DFT results

With SOGGA, we obtain for MgSc2Au (P4/mmm) (remark: doubtful: it includes the strain energy of another functional's geometry) a formation energy from the elements of -0.43 eV atom⁻¹.

Calculations on the (001) face of TiTa (P4/nmm) (slab thickness = 19.3 Å) with EAM (force field) yield a surface energy of 1.25 J/m^2.

Calculations on SrCa2N2 (P-3m1) with evGW0@PBEsol yield a calculated largest energy gap near the Fermi level of 2.433 eV and a calculated energy of the lowest unoccupied state relative to the highest occupied state of 2.433 eV.

Calculations on a neutral carbon interstitial defect in Ta2Pt9Al (P4/mmm) (24-atom supercell) with DFT-PBEsol yield a D(E) averaged from about 0.4 eV below to about 0.4 eV above EF of 0.487 states/eV per atom.

Calculations on a cadmium substitutional on germanium in Ti5Ge3 (P6_3/mcm) (1 of 12 replaced) with PET-OMAD-S (machine-learned potential) yield a ΔE_sub of 2.65 eV.

With DFT-PBEsol, we obtain for the (010) face of Cs2Al2P2S (C2/m) (slab thickness = 4.0 Å) an ionisation energy of 3.46 eV.

With DFT-r2SCAN, we obtain for the (110) surface of BaY2Ag3 (P4/mmm) (10.5 Å film) a surface energy of 0.80 J/m^2.

Calculations on a neutral bismuth vacancy in MgMnBi2S4Cl2 (C2/m) (30-atom supercell) with PBEsol+DMFT (remark: not the ground state) yield a largest lasting magnetic moment of any d shell in the paramagnetic regime of 4.611 Bohr magnetons and a max. instantaneous d moment of 4.656 Bohr magnetons.

With DFT-HSE06, we obtain for a neutral O vacancy (next to 1 As) in BaBAsO5 (P3121) (24-atom cell) an avg. 1NN radial relaxation around the defect (+ outward, − inward) of -0.197 Å and a maximum change in position of a host atom of 0.269 Å.

With GAM, we obtain for the (100) surface of In2Sn5 (Immm) (8.5 Å film) a vacuum work function of 3.80 eV.

With DFT-HSE06, we obtain for the (001) face of silver ferrite (AgFeO2) (C2/c) (slab thickness = 5.0 Å) (remark: doubtful: the run may have ended in a false, metastable or unconverged electronic or spin state) a largest on-site spin moment of 2.618 Bohr magnetons.

Calculations on Mg2YPd4Al (R-3m) with DFT-PBEsol yield a c33 of 147.1 GPa, a c44 of 24.70 GPa, a Poisson's ratio (Voigt–Reuss–Hill average) of 0.362, a polycrystalline P-wave velocity of 4.580 km/s, a polycrystalline transverse sound velocity of 2.129 km/s and an elastic Debye temperature θD of 280.0 K.

With DFT-r2SCAN, we obtain for the (100) face of InGa2AsSb2 (Imm2) (slab thickness = 8.6 Å) an ionisation energy of 4.97 eV.

Calculations on a tungsten substitutional on bismuth (site 2 of 2) in monoclinic barium bismuthate (C2/m) (1 of 6 replaced) with DFT-HSE06 (remark: doubtful: a missing or small moment may come from starting with too little spin, or none) yield a calculated energy of the lowest unoccupied state relative to the highest occupied state of 0.000 eV.

Calculations on a phosphorus substitutional on boron in Ti2TaB6 (P6/mmm) (1 of 18 replaced) with DFT-PBEsol yield a ΔE_sub of 3.14 eV.

With DFT-r2SCAN, we obtain for the (101) face of Nb4GaGe (P4/mcc) (slab thickness = 6.0 Å) a surface energy of 2.24 J/m^2.

With PET-MAD-S 1.6 (machine-learned potential), we obtain for FrLi2P (Pmmn) a formation energy from the elements of -0.63 eV atom⁻¹.

With DFT-r2SCAN, we obtain for the (11-20) face of YAgAl (P-6m2) (slab thickness = 6.9 Å) an average nearest-neighbor distance of 2.802 Å and a minimum interatomic distance of 2.647 Å.

With DFT-r2SCAN, we obtain for Al3Ga3NP3As2 (Pm) a hole effective mass (harmonic mean over directions) of 0.244 mₑ and a ΔE_mix vs. Pm Ga6NP3As2 and Pm Al6NP3As2 of 13.29 meV per atom.

With BLYP, we obtain for the (11-20) face of wurtzite cadmium oxide (slab thickness = 14.5 Å) a calculated minimum direct band gap of 0.392 eV. Experiment gives bulk CdO (Fm-3m) a smallest direct gap of 2.35 eV (295 K).

With DFT-PBEsol, we obtain for a silicon substitutional on carbon in α-diniobium carbide (Pnma) (1 of 8 replaced) a D(E) averaged from about 0.4 eV below to about 0.4 eV above EF of 0.536 states/eV per atom.

Calculations on Te substituting for Se (site 2 of 5) in KSn2Se4 (P1) (1 in 16) with DFT-r2SCAN yield an a-axis length of 6.527 Å, a unit cell dimension b of 7.615 Å, a lattice constant c of 10.15 Å, a ⟨dNN⟩ (dopant site, 2-fold coordination) of 2.791 Å and a per-atom volume change ΔV/V0 of 1.147 %.

Calculations on a hafnium substitutional on lanthanum in LaAl4 (Immm) (1 of 5 replaced) with HSE12s yield a D(E) averaged from about 0.4 eV below to about 0.4 eV above EF of 0.440 states/eV per atom.

With SG4, we obtain for a neutral rhodium vacancy (site 4 of 4) in Ti2Rh9Cu (P4/mmm) (48-atom simulation cell, with respect to the elemental phases) (remark: doubtful: it includes the strain energy of another functional's geometry) a formation enthalpy of 2.32 eV.

With DFT-HSE06, we obtain for Ir4SnP11 (P1) (far pair) a calculated largest energy gap near the Fermi level of 0.367 eV and a calculated energy of the lowest unoccupied state relative to the highest occupied state of 0.000 eV.

Calculations on a neutral native oxygen interstitial in AuRhO2 (P6_3/mmc) (32-atom simulation cell, with respect to the elemental phases) with SevenNet-l3i5+D3(BJ) (machine-learned potential) yield a formation enthalpy of 0.24 eV.

With TASK, we obtain for the (110) surface of Rh3Pt (P4/mmm) (7.6 Å film) a D(E) averaged from about 0.2 eV below to about 0.2 eV above EF of 1.625 states/eV per atom.

Calculations on the (100) face of Ti8AlSb2 (C2/m) (slab thickness = 13.3 Å) with HISS (remark: doubtful: it includes the strain energy of another functional's geometry) yield a surface energy of 1.45 J/m^2.

With DFT-HSE06, we obtain for CrIn2Se4 (Imma) (remark: doubtful: it includes the strain energy of another functional's geometry) a formation energy from the elements of -0.65 eV atom⁻¹.

With r2SCAN+SOC, we obtain for NbGa (I4_1/amd) (remark: doubtful: it includes the strain energy of another functional's geometry) a formation energy from the elements of -0.40 eV atom⁻¹.

With PBE0-1/3, we obtain for Se substituting for I (site 1 of 2) in S4O15I2 (P1) (25% Se) (remark: doubtful: differences from other cells or methods may come from unequal k-meshes, smearings or other settings) a largest on-site spin moment of 0.283 Bohr magnetons.

With DFT-HSE06, we obtain for AgInGeS4 (I-4) a calculated largest energy gap near the Fermi level of 2.705 eV and a calculated energy of the lowest unoccupied state relative to the highest occupied state of 2.705 eV.